DFT results

intermetallic Ti6RuBi (#200) (at 6 GPa) was studied in PBEsol+SOC, where its atomic volume equals 16 Å^3/atom.